First-principles data

compound  system  method  remark  Si-H bond length in the transition state (breaking bond) [angstrom]  imaginary frequency of the transition state (magnitude, rigid slab) [cm-1]  Bader charge on the adsorbate in the transition state (net) [e]  ZPE difference between transition state and initial state [eV]
SiHCl₃* dissociation into SiCl₃* and H* on the Si-terminated (112) surface of tetragonal MoSi₂ with 5.6 preadsorbed I atoms per nm²  1.24 nm² cell  rev-vdW-DF2  the barrier may be too high, as the path starts above the reactants' lowest state; the surface itself rearranges; the layer rearranges into a higher form than its reference, and a lower one may exist; the search may have missed a lower arrangement of the layer  2.16  979  -0.64  -0.10
reaction SiH2Cl2* → SiHCl2* + H* on Si-terminated CoSi2(111) precovered with 2.7 Me-amd per nm²  1.49 nm² cell, Me-amd: N,N'-dimethylacetamidinate  rev-vdW-DF2  the layer has a lower arrangement that the search missed  1.57  83  -0.57  -0.07
SiHCH₂CHCH₂* → SiCH₂CHCH₂* + H* on the Ni/Si-terminated NiSi(010) surface (lattice parameters b < a < c)  -  rev-vdW-DF2  -  1.82  639  -1.17  -0.11
SiH₃CH₃* dissociation to SiH₂CH₃* and H* on CH₃-precovered (10.3 nm⁻²), Si-terminated C54-TiSi₂(111)  1.36 nm² cell  rev-vdW-DF2  the layer has a lower arrangement that the search missed; the barrier may be too high, as the path starts above the reactants' lowest state; the surface itself rearranges; counts from the reactant's rearranged layer; may include a further rebuilding of the surface  1.74  162  -0.28  -0.02
SiHCl₃* dissociation into SiCl₃* and H* on the Si-terminated (112) surface of tetragonal WSi₂ with 14.5 preadsorbed F atoms per nm²  1.24 nm² cell  rev-vdW-DF2  the layer has a lower arrangement that the search missed; the surface itself rearranges; counts from the reactant's rearranged layer; may include a further rebuilding of the surface; the barrier may be too low, as DFT didn't follow the whole path  2.45  819  -0.23  -0.10
SiHF(ads) → SiF(ads) + H(ads) on the Pt(111) surface  -  rev-vdW-DF2  the saddle is mainly another motion than the bond's breaking  1.53  127  1.02  -0.03
surface reaction SiH₃N(CH₃)₂* → SiH₂N(CH₃)₂* + H* on silicon-terminated TaSi₂(101̄2) precovered with 7.9 CH₃O/nm²  1.53 nm² cell  rev-vdW-DF2  the layer has a lower arrangement that the search missed; the surface itself rearranges; counts from the reactant's rearranged layer; the top may be too high, as its layer is in a higher form than the reactant's; the search may have missed a lower arrangement of the layer; may include a further rebuilding of the surface  2.19  284  -0.91  0.00
the reaction SiH(CH3)3* → Si(CH3)3* + H* on Mo(110) precovered with 7.1 CH3 per nm²  1.12 nm² cell  rev-vdW-DF2  -  1.70  172  -0.22  -0.04
SiHI₂–H bond-breaking step SiH₂I₂* → SiHI₂* + H* on Ni-terminated δ-Ni₂Si(100) (b < a < c) with 5.7 Cl nm⁻² preadsorbed  1.05 nm² cell  rev-vdW-DF2  -  1.80  227  0.17  -0.05
the reaction SiH3N(CH3)2* → SiH2N(CH3)2* + H* on Si-terminated NbSi2(10-12) precovered with 16.3 F per nm²  1.53 nm² cell  rev-vdW-DF2  the layer has a lower arrangement that the search missed; the surface itself rearranges; the layer rearranges into a higher form than its reference, and a lower one may exist; may include a further rebuilding of the surface  2.34  645  0.12  -0.03